Computed values

Q: What does ωB97X-D3(BJ) give for gaseous Ti(CH3)2Cp2?
A: The molecular dipole moment is 1.65 D.